Within r2SCAN+rVV10 on r2SCAN geometries, brittle cleavage on a (100) plane containing an interstitial oxygen layer in Cu (space group Fm-3m, #225) (O areal density 3.92 nm⁻², i.e. 1 per 4 in-plane primitive cells, uncharged cell, interlayer spacing 1.79 Å at the cut) (remark: not checked against measurements) is found to have a change in the rigid work of separation per O atom (from the pure crystal's) of -1.71 eV, a peak traction (in rigid separation, estimated at r2SCAN's peak opening) of 18.9 GPa and a relative change in the peak traction (from the pure crystal's, estimated at r2SCAN's peak opening) of -25.1 %.

Within r2SCAN with semicore states, a Zn atom (bonded to 4 O at 1.93 to 2.03 Å) in amorphous In-Ga-Zn oxide (In:Ga:Zn = 1:3:6) (defect-free, quenched sample 6) (remark: such values missed their lab check; a learned potential made the glass) is found to have a quadrupole coupling C_Q of ⁶⁷Zn of 27.5 MHz.

Within r2SCAN molecular dynamics, the O primary knock-on atom (PKA) in HfO2 (192-atom monoclinic baddeleyite cell at 0 K, a < b < c setting, β = 99°, struck atom bound to 3 Hf, knocked approximately 3° away from [001] and 69° away from a bonded neighbour, with the O atom 2.6 Å ahead lying 1.0 Å off the initial line of flight) (remark: this method missed its lab check in oxides; may be off, as a trajectory didn't conserve energy well; from the kinematics of one head-on collision with a free atom) is found to have a minimum H ion energy to give the threshold recoil (for any lasting damage) of 106 eV, a minimum He ion energy to give the threshold recoil (for any lasting damage) of 37.0 eV, a minimum B ion energy to give the threshold recoil (for any lasting damage) of 24.6 eV, a minimum F ion energy to give the threshold recoil (for any lasting damage) of 23.9 eV, a minimum Ar ion energy to give the threshold recoil (for any lasting damage) of 29.0 eV and a minimum As ion energy to give the threshold recoil (for any lasting damage) of 40.9 eV.

Pmc2₁ MgZnO2 with an Mo-for-Mg substitution level of 3.12% (6.6×10²⁰ cm⁻³) (ordered alloy, periodic array of neutral dopants, at the undoped r2SCAN lattice, site symmetry 1, no spin-orbit coupling) was studied in LAK on r2SCAN geometries (remark: not checked against measurements; another form is close in energy, and other methods may prefer it; one dopant per cell can't show mixed charge states), where its number of free electrons per dopant equals 1.

Within BEEF-vdW on rev-vdW-DF2 geometries, an ordered monolayer of the phosphonic acid C18H39O3P (R-PO(OH)2 → RPO3* + H2, R = octadecyl) on bare (111)-oriented nickel surface (1-molecule cell, 3.21 molecules/nm²) (remark: not checked against measurements) is found to have a reaction energy per molecule (from the uncoated surface and the gas, negative if favourable) of -1.44 eV and a work function of the uncoated surface of 5.27 eV.

Within r2SCAN on r2SCAN+rVV10 geometries, the reaction Sn-O + H2O → Sn-OH + H-O of one molecule with one Sn-O bond in SnO2 in non-crystalline form (for the bond with the lowest-lying transition state identified) (remark: barely checked against measurements; a learned potential made the glass; probably about 0.2 eV too low, to judge by coupled cluster on molecules; the search is unsure in glasses with a metal; the molecule may have easier ways to react; the attacked bond doesn't fully break) is found to have an activation barrier (from the molecule's lowest state beside the bond) of 0.03 eV.

Within HSE06, an unsaturated bond on a Ga atom bonded to three N atoms, close to the interface of Al2O3 on Al0.25Ga0.75N(0001) (0.9 Å into the Al0.25Ga0.75N from interface 1, the Ga face, (0001), of Al0.25Ga0.75N against Al2O3, total charge 0, reaction: among the atoms of Ga-F + H2O, a step that breaks Ga-F, O-Al, Al-F and O-H and forms O-H, Al-O and Al-F) (remark: one path at one site in one model; the reactants have a lower arrangement; not checked against measurements) is found to have a reaction energy (final less initial state) of -0.22 eV.

Within HSE06 ΔSCF on r2SCAN+rVV10 geometries, a C atom (in a molecule with no bond to the surface; bonded to 3 H and C; one of 9 alike) of intact adsorbed Ta(NtBu)(NEt2)3 on β-Si3N4(0001) with 6.0 NH2 and 6.0 NH per nm² (coverage 0.67 per nm²) (remark: its lab check passed, but had no case like this) is found to have a core-level C 1s binding energy (from the vacuum level of the adsorbate-free surface, calibrated to one measured line) of 289.16 eV.

Within r2SCAN on r2SCAN+rVV10 geometries, a surface O atom (bonded to H and 3 Y; 0.6 Å below the adsorbate-free surface's top heavy atom) beside reacted acetic acid (split into C2H3O2 (on Y) and H (on O)) on hydroxylated bixbyite Y2O3(111), with 3.1 bridging OH per nm² (coverage 0.52 per nm²) (remark: other products may be lower) is found to have a Bader charge of O (ground state) of -1.41 e and a Bader charge of O (with the core hole, counting its charge) of -0.85 e.

Within HSE06-D3(BJ)//r2SCAN+rVV10 with a ωB97M-V cluster correction, the reaction O-SiH2Me* + NH3 → O-SiHMe(NH2)* + H2 (co-reactant's ligand exchange; following O-H* + SiH3Me → O-SiH2Me* + H2; the grafted Si is bonded to one O of the surface) on (101) surface of α-cristobalite SiO2 with 4.9 Q³ silanols per nm² (slab area 1.63 nm² per cell) (remark: not checked against measurements) is found to have an adsorption energy before reaction (negative if bound) of -0.69 eV, a reaction energy (from the separated reactants to the separated products) of -0.86 eV, a reaction energy (from the separated reactants to the adsorbed products, before desorption) of -0.93 eV and a desorption energy of the gaseous product of 0.06 eV.

missing O atom near the interface of amorphous Al2O3 with amorphous InGaZnO4 (depth in a-Al2O3 = 1.2 Å, relative to interface 1) was studied in r2SCAN (remark: one site in one model; one charge is only metastable; the defect moves or rebonds away from this site; includes a wider rearrangement of the stack; a lower structure may be missing; the same calculation in HSE06 missed its lab check), where its transition level above valence band of amorphous InGaZnO4 (+2/+1) equals 3.30 eV and its transition level above valence band of amorphous InGaZnO4 (+2/0) equals 2.41 eV.

Within PBEsol on r2SCAN+rVV10 geometries, a shorted capacitor of polar (Pca21) ZrO2 (001) between O-ended RuO2(100) electrodes (8 cation planes thick, rutile RuO2 strained to fit the film, abrupt single-domain model, polarization counted from cubic fluorite, polarized from bottom to top, with one O moved from the film's outermost layer into the electrode at the bottom interface, one per 80 Å², neutral cell) (remark: the same calculation in r2SCAN+rVV10 missed its lab check; an electrode reconstructed; an energy is sensitive to spin; includes a change in the film far from the defect; the film's middle turned into the tetragonal phase) is found to have an energy to move that O into the electrode of 4.61 eV.